Relaxed structures from a DFT study of Be on In's site at the perfect screw dislocation in InP (F-43m)

They can include metastable forms and reference structures, such as a clean host or a free molecule. Learned potentials proposed many of the starting structures, and made any amorphous part.

The defect in the dipole's cell (BeIn287P288, charge -1), relaxed in r2SCAN:
576
Lattice="22.1075 -20.4519 2.0873 21.4886 20.4519 -2.0897 0 0 16.707" pbc="T T T"
In 31.299 10.64 -1.028
P 14.412 9.719 -0.794
P 28.87 9.851 -0.809
In 14.401 7.165 -0.704
P 26.478 6.438 -0.609
P 21.63 9.818 -0.604
In 16.824 10.586 -0.643
In 24.042 10.672 -0.622
P 16.81 13.143 -0.603
In 26.452 14.105 -0.641
P 19.252 6.38 -0.542
In 21.658 7.264 -0.53
P 24.046 13.234 -0.543
In 19.219 14.007 -0.522
In 19.283 3.832 -0.381
P 19.192 16.565 -0.349
In 21.587 17.454 -0.329
In 42.376 0.408 0.022
P 21.499 20.003 -0.026
In 6.021 0.496 0.105
In 31.26 0.555 0.184
P 26.75 -3.794 0.414
In 14.696 -3.075 0.411
P 5.919 3.037 0.415
In 37.413 3.742 0.448
In 29.165 -2.918 0.513
P 35.011 2.824 0.631
P 12.345 -4.049 0.736
In 8.328 3.85 0.678
In 12.278 -6.568 0.817
P 8.333 6.417 0.784
P 31.637 -7.217 0.861
In 32.544 7.228 0.92
P 10.759 9.777 1.021
P 32.535 9.791 1.027
In 10.753 7.212 1.133
P 9.831 -7.252 1.181
In 34.04 -6.377 1.235
P 33.997 -3.781 1.337
In 30.117 3.967 1.327
P 30.104 6.501 1.251
In 13.187 10.583 1.254
In 27.676 10.699 1.324
P 13.233 2.89 1.38
P 15.62 6.338 1.424
P 27.69 13.264 1.412
P 11.15 -0.615 1.519
In 18.032 7.205 1.533
In 25.273 7.288 1.491
P 18.024 9.761 1.472
P 25.263 9.845 1.464
In 20.435 10.627 1.523
In 15.592 13.992 1.471
P 4.941 -3.786 1.642
In 36.441 -3.039 1.634
In 7.338 -2.879 1.562
P 27.733 3.027 1.632
In 15.632 3.781 1.585
P 22.865 6.42 1.575
P 20.418 13.186 1.576
In 22.823 14.057 1.568
P 20.494 2.971 1.74
In 22.891 3.866 1.732
P 22.791 16.614 1.745
P 36.259 -0.492 1.974
In 13.459 0.382 2.002
In 27.702 0.464 1.979
P 18.201 -0.466 2.112
P 25.327 -0.401 2.066
In 20.592 0.429 2.062
In 38.7 0.372 2.083
In 2.386 0.454 2.081
P 7.238 -0.356 2.171
P 20.809 -17.493 2.402
In 23.209 -16.602 2.41
P 23.099 -3.832 2.391
In 18.281 -3.014 2.385
In 25.499 -2.939 2.449
P 15.882 -3.895 2.525
P 38.652 2.914 2.501
In 4.72 3.878 2.521
P 23.184 -14.045 2.563
In 18.328 -13.264 2.604
In 25.593 -13.175 2.643
In 20.734 -9.824 2.613
P 20.726 -7.265 2.558
In 23.133 -6.386 2.568
P 15.917 -14.142 2.709
P 18.325 -10.702 2.666
P 25.596 -10.613 2.671
P 28.007 -7.176 2.724
In 15.889 -6.45 2.665
P 30.464 -3.756 2.711
In 11.034 -3.021 2.696
In 28.008 -9.737 2.814
P 9.556 3.126 2.838
In 33.784 3.767 2.83
In 13.473 -9.861 2.884
P 13.484 -7.306 2.921
In 30.432 -6.331 2.909
P 33.779 6.338 2.95
In 9.486 0.589 3.088
In 31.283 0.585 3.136
In 31.311 10.667 3.158
P 35.291 -7.311 3.304
In 8.619 -6.334 3.315
P 11.99 6.348 3.273
P 31.348 3.122 3.386
In 11.992 3.777 3.394
In 28.892 7.299 3.387
P 14.395 9.761 3.392
P 28.884 9.857 3.4
P 8.661 -3.759 3.514
In 32.843 -3.023 3.527
In 14.403 7.199 3.482
In 26.451 14.095 3.533
P 19.244 6.362 3.64
P 26.483 6.449 3.58
P 21.628 9.809 3.646
In 16.817 10.6 3.557
In 24.04 10.663 3.576
P 16.795 13.16 3.576
P 24.046 13.224 3.637
P 37.684 -3.902 3.698
P 16.855 2.921 3.722
In 26.51 3.894 3.706
In 21.65 7.254 3.666
In 19.208 14.018 3.68
In 3.701 -2.953 3.777
In 40.086 -3.029 3.837
P 24.105 3.029 3.844
In 19.263 3.809 3.802
P 19.17 16.578 3.838
In 21.57 17.464 3.86
P 40.002 -0.477 4.111
P 29.033 -0.354 4.053
In 16.896 0.386 4.137
In 24.179 0.48 4.147
P 14.457 -0.488 4.249
P 3.536 -0.416 4.162
P 21.807 -0.436 4.163
In 35.263 0.376 4.221
In 42.393 0.414 4.161
In 5.908 0.456 4.247
P 21.464 20.014 4.164
P 24.428 -17.451 4.48
In 19.572 -16.655 4.513
P 19.497 -3.871 4.483
In 21.895 -2.981 4.462
In 19.518 -6.425 4.644
P 26.74 -3.779 4.584
In 14.631 -3.033 4.587
P 5.947 3.021 4.594
In 37.431 3.768 4.645
P 19.553 -14.095 4.676
P 26.806 -14.018 4.738
In 21.961 -13.213 4.657
P 21.957 -10.653 4.703
In 24.369 -9.777 4.745
P 17.114 -7.303 4.737
P 24.36 -7.217 4.675
In 29.141 -2.876 4.663
P 32.951 -0.616 4.703
In 14.708 -13.288 4.835
In 17.114 -9.86 4.769
In 26.771 -6.339 4.777
P 35.03 2.886 4.844
In 29.216 -13.167 4.926
P 14.708 -10.732 4.926
P 29.219 -10.611 4.921
P 12.191 -3.779 4.887
In 8.331 3.967 4.901
P 31.641 -7.25 5.043
In 12.224 -6.374 4.988
P 8.324 6.501 4.975
In 32.538 7.211 5.087
In 31.646 -9.809 5.161
P 10.777 9.795 5.208
P 32.539 9.777 5.196
In 10.766 7.232 5.312
P 9.826 -7.217 5.365
In 34.093 -6.571 5.41
P 30.121 6.419 5.438
P 34.149 -4.051 5.489
In 30.12 3.852 5.545
In 13.211 10.59 5.492
In 27.64 10.7 5.513
P 13.217 2.83 5.592
P 15.615 6.318 5.596
P 27.667 13.256 5.598
In 7.362 -2.924 5.715
In 18.028 7.204 5.715
In 25.257 7.289 5.676
P 18.03 9.76 5.652
P 25.226 9.844 5.678
In 15.598 13.976 5.68
In 22.824 14.057 5.749
P 4.951 -3.801 5.812
In 36.505 -3.086 5.815
P 27.712 3.042 5.809
In 15.619 3.756 5.772
P 22.844 6.451 5.787
In 20.451 10.616 5.8
P 20.422 13.181 5.756
P 20.496 2.976 5.916
In 22.886 3.894 5.917
P 22.804 16.618 5.913
In 9.463 0.555 6.041
In 27.818 0.504 6.118
P 18.195 -0.475 6.209
P 36.57 -0.542 6.178
P 25.416 -0.388 6.243
In 20.577 0.43 6.201
P 7.124 -0.414 6.299
In 38.907 0.381 6.276
In 2.369 0.452 6.295
In 13.356 0.348 6.435
In 18.266 -3.018 6.543
P 20.806 -17.491 6.573
In 23.205 -16.607 6.581
P 23.115 -3.824 6.579
In 25.517 -2.927 6.634
P 23.184 -14.05 6.737
P 20.733 -7.259 6.742
In 23.141 -6.38 6.749
P 15.87 -3.908 6.657
P 38.689 2.914 6.678
In 4.716 3.877 6.672
In 18.336 -13.252 6.784
In 25.592 -13.175 6.821
P 25.587 -10.617 6.846
In 20.74 -9.817 6.794
In 15.886 -6.463 6.823
P 15.928 -14.123 6.901
P 18.33 -10.692 6.851
P 27.99 -7.201 6.893
P 30.412 -3.795 6.851
In 13.472 -9.868 7.019
In 28.001 -9.761 6.986
P 13.473 -7.309 7.016
P 32.948 -0.615 6.966
P 9.55 2.991 6.968
In 33.739 3.777 7.032
In 30.408 -6.355 7.072
In 11.037 -3.128 7.13
P 33.765 6.345 7.132
In 31.308 10.641 7.329
In 32.844 -3.132 7.45
P 11.986 6.347 7.446
In 8.594 -6.356 7.509
In 11.95 3.783 7.547
In 28.884 7.297 7.531
P 35.286 -7.305 7.565
P 11.152 -0.612 7.611
P 31.34 2.99 7.609
P 14.464 9.73 7.58
P 28.884 9.848 7.557
P 8.609 -3.796 7.73
In 14.414 7.178 7.662
In 26.438 14.097 7.719
P 19.257 6.39 7.82
P 26.485 6.435 7.751
In 16.905 10.575 7.797
In 23.945 10.661 7.782
P 16.821 13.136 7.757
P 24.036 13.226 7.823
P 37.676 -3.918 7.924
In 3.714 -2.942 7.947
P 16.891 2.942 7.903
In 26.504 3.881 7.908
In 21.634 7.359 7.87
In 19.255 13.938 7.915
P 24.1 3.015 8.012
In 19.285 3.847 7.977
P 21.507 9.907 8.024
P 19.2 16.516 8.026
In 21.581 17.439 8.038
In 40.083 -3.062 8.056
In 35.155 0.339 8.142
P 3.623 -0.4 8.337
P 21.77 -0.43 8.327
P 28.919 -0.413 8.28
In 17.102 0.416 8.31
In 24.163 0.467 8.286
P 21.498 19.992 8.331
P 14.772 -0.53 8.4
P 39.999 -0.507 8.378
In 42.377 0.406 8.382
In 6.021 0.497 8.46
In 31.26 0.553 8.537
In 21.877 -2.976 8.632
P 24.419 -17.448 8.658
In 19.594 -16.64 8.695
P 19.476 -3.863 8.654
In 21.969 -13.211 8.833
In 19.505 -6.42 8.82
P 26.75 -3.796 8.766
In 14.697 -3.071 8.765
P 5.921 3.038 8.769
In 37.414 3.74 8.802
P 19.563 -14.086 8.853
P 26.809 -14.016 8.915
P 21.961 -10.653 8.88
In 17.102 -9.853 8.948
In 24.37 -9.78 8.925
P 17.097 -7.292 8.916
P 24.361 -7.223 8.855
In 29.165 -2.92 8.865
In 14.694 -13.265 9.015
In 26.772 -6.351 8.954
P 35.011 2.824 8.984
In 8.331 3.852 9.031
In 29.213 -13.143 9.136
P 14.685 -10.699 9.103
P 29.222 -10.588 9.109
P 12.346 -4.047 9.091
P 8.336 6.419 9.137
P 31.636 -7.216 9.216
In 12.279 -6.566 9.171
In 31.654 -9.785 9.337
In 32.548 7.227 9.273
P 10.768 9.781 9.373
P 32.544 9.79 9.381
P 9.833 -7.251 9.535
In 10.757 7.216 9.486
In 34.038 -6.375 9.594
P 30.11 6.498 9.605
In 13.201 10.582 9.605
P 33.995 -3.779 9.691
P 13.25 2.908 9.734
In 30.121 3.965 9.68
In 27.666 10.698 9.676
P 15.665 6.376 9.777
In 25.267 7.293 9.844
P 25.258 9.846 9.818
P 18.302 9.861 9.831
P 27.69 13.262 9.766
In 15.599 13.988 9.824
In 7.332 -2.882 9.919
P 11.156 -0.608 9.875
In 15.651 3.815 9.938
P 22.864 6.424 9.928
In 18.073 7.312 9.884
Be 20.432 10.634 9.879
P 20.421 12.89 9.926
In 22.736 13.981 9.923
P 4.936 -3.792 9.998
In 36.439 -3.04 9.992
P 27.738 3.022 9.985
P 20.496 2.973 10.093
In 22.889 3.876 10.086
P 22.771 16.558 10.099
P 36.257 -0.492 10.329
In 27.703 0.461 10.332
P 25.33 -0.41 10.419
In 2.384 0.446 10.437
In 13.465 0.396 10.355
In 20.593 0.432 10.415
In 38.699 0.371 10.444
P 18.202 -0.464 10.465
P 7.236 -0.357 10.525
P 23.099 -3.834 10.745
In 18.281 -3.012 10.739
P 20.809 -17.494 10.758
In 23.209 -16.604 10.766
In 25.5 -2.945 10.802
P 23.183 -14.047 10.918
P 20.726 -7.267 10.912
In 23.132 -6.388 10.921
P 15.883 -3.894 10.878
P 38.651 2.914 10.857
In 4.72 3.874 10.875
In 18.328 -13.265 10.958
In 25.592 -13.176 10.998
P 18.325 -10.703 11.02
P 25.593 -10.614 11.025
In 20.734 -9.825 10.967
In 15.89 -6.449 11.018
In 11.035 -3.018 11.05
P 15.917 -14.144 11.063
P 28.005 -7.177 11.077
P 30.462 -3.755 11.065
In 13.479 -9.86 11.237
In 28.003 -9.737 11.168
P 9.559 3.126 11.191
In 33.785 3.768 11.184
P 13.486 -7.305 11.274
In 30.43 -6.33 11.262
P 33.78 6.338 11.304
In 9.484 0.59 11.441
In 31.282 0.586 11.49
In 31.316 10.667 11.507
P 11.998 6.353 11.624
P 35.293 -7.311 11.657
In 8.617 -6.335 11.668
P 31.349 3.122 11.74
In 11.996 3.782 11.744
In 28.894 7.296 11.737
P 14.441 9.77 11.725
P 21.501 9.892 11.724
P 28.893 9.854 11.741
In 14.413 7.21 11.823
In 16.892 10.591 11.826
P 8.662 -3.759 11.867
In 32.839 -3.021 11.881
P 26.488 6.444 11.926
In 23.942 10.653 11.882
P 16.805 13.154 11.922
In 19.247 13.951 11.946
In 26.437 14.086 11.881
P 19.249 6.374 11.982
In 21.627 7.347 11.971
P 24.037 13.215 11.98
P 37.685 -3.903 12.051
In 3.675 -2.983 12.132
P 16.86 2.927 12.073
In 19.266 3.825 12.149
In 26.513 3.891 12.057
In 40.093 -3.042 12.193
P 24.113 3.016 12.185
P 19.179 16.528 12.173
In 21.562 17.449 12.202
P 29.033 -0.354 12.408
P 40.002 -0.486 12.466
P 3.528 -0.438 12.515
P 21.808 -0.438 12.515
In 16.898 0.392 12.488
In 42.391 0.409 12.516
In 24.182 0.472 12.498
P 21.461 20.002 12.515
P 14.459 -0.484 12.601
In 5.898 0.444 12.6
In 35.26 0.377 12.575
P 24.427 -17.457 12.835
P 19.498 -3.872 12.835
In 21.895 -2.983 12.815
In 19.572 -16.656 12.868
P 26.739 -3.78 12.939
In 14.632 -3.03 12.939
P 5.943 3.011 12.947
P 19.552 -14.096 13.031
In 21.96 -13.214 13.012
P 24.36 -7.218 13.029
In 19.518 -6.426 12.998
In 29.14 -2.876 13.017
In 37.429 3.772 12.998
P 26.806 -14.021 13.092
P 21.956 -10.654 13.057
In 17.116 -9.86 13.123
In 24.367 -9.778 13.1
P 17.115 -7.303 13.09
In 26.77 -6.339 13.131
P 32.949 -0.615 13.057
In 14.709 -13.287 13.188
P 12.192 -3.778 13.24
P 35.029 2.888 13.199
In 29.215 -13.168 13.279
P 14.71 -10.731 13.28
P 29.217 -10.612 13.273
In 12.225 -6.373 13.34
In 8.327 3.962 13.252
P 8.323 6.497 13.327
P 31.64 -7.248 13.394
In 32.538 7.211 13.44
In 31.643 -9.809 13.507
P 10.778 9.794 13.548
P 32.538 9.777 13.55
P 9.828 -7.217 13.717
In 10.765 7.231 13.658
In 34.092 -6.569 13.757
P 34.147 -4.049 13.84
P 30.121 6.419 13.792
In 13.212 10.592 13.805
In 27.636 10.699 13.837
P 13.216 2.829 13.944
In 30.121 3.853 13.899
P 15.614 6.318 13.944
In 20.45 10.616 13.946
P 27.666 13.254 13.944
In 25.256 7.286 14.016
P 18.027 9.759 13.982
P 25.221 9.841 13.959
In 15.6 13.98 14.008
In 7.356 -2.928 14.066
In 15.618 3.756 14.122
P 22.843 6.446 14.069
In 18.027 7.204 14.05
P 20.422 13.178 14.087
In 22.824 14.056 14.083
P 4.947 -3.808 14.164
In 36.503 -3.083 14.163
P 27.712 3.042 14.163
In 22.886 3.89 14.242
P 20.496 2.975 14.261
P 22.804 16.618 14.261
In 9.459 0.55 14.392
P 36.569 -0.54 14.53
In 27.819 0.504 14.473
P 18.196 -0.476 14.56
P 25.417 -0.388 14.597
In 2.365 0.445 14.646
In 20.578 0.43 14.551
In 38.904 0.388 14.622
P 7.12 -0.419 14.652
In 13.355 0.347 14.787
P 20.805 -17.495 14.927
In 23.205 -16.61 14.935
P 23.115 -3.823 14.933
In 18.266 -3.019 14.896
P 15.871 -3.909 15.009
In 25.517 -2.926 14.989
P 38.688 2.919 15.029
In 4.714 3.873 15.024
P 23.185 -14.052 15.091
In 18.335 -13.251 15.138
In 20.74 -9.817 15.148
P 20.733 -7.258 15.096
In 23.142 -6.38 15.103
In 25.592 -13.176 15.174
P 18.33 -10.691 15.205
P 25.587 -10.618 15.2
P 27.99 -7.201 15.248
In 15.886 -6.464 15.176
P 30.411 -3.795 15.205
P 15.927 -14.12 15.255
In 28.002 -9.761 15.339
P 32.948 -0.614 15.321
P 9.543 2.986 15.321
In 13.472 -9.868 15.373
P 13.473 -7.31 15.369
In 30.408 -6.355 15.425
In 33.738 3.778 15.387
In 11.037 -3.13 15.482
P 33.763 6.346 15.487
In 32.843 -3.132 15.803
P 11.974 6.341 15.797
P 35.287 -7.303 15.912
In 8.594 -6.357 15.859
In 11.943 3.775 15.897
In 28.881 7.299 15.882
P 11.15 -0.614 15.963
P 31.339 2.992 15.965
P 8.609 -3.797 16.08
P 37.676 -3.916 16.271
In 3.714 -2.943 16.296
P 16.887 2.935 16.255
In 26.501 3.883 16.259
In 40.083 -3.056 16.369
P 24.094 3.022 16.354
In 35.155 0.339 16.495
P 28.918 -0.411 16.635
In 24.161 0.473 16.637
P 39.999 -0.503 16.719
P 3.622 -0.401 16.69
P 21.77 -0.429 16.68
In 17.101 0.409 16.662
P 14.77 -0.534 16.753
P 24.418 -17.454 17.011
In 19.594 -16.638 17.047
P 19.476 -3.863 17.007
In 21.877 -2.975 16.985
P 19.564 -14.084 17.206
In 21.97 -13.21 17.186
P 21.962 -10.652 17.234
P 24.362 -7.222 17.208
In 19.505 -6.419 17.173
P 26.809 -14.019 17.268
In 17.101 -9.852 17.302
In 24.372 -9.78 17.278
P 17.097 -7.292 17.27
In 26.772 -6.349 17.308
In 14.693 -13.264 17.369
In 29.213 -13.145 17.488
P 14.683 -10.698 17.458
P 29.226 -10.589 17.46
In 31.659 -9.786 17.684
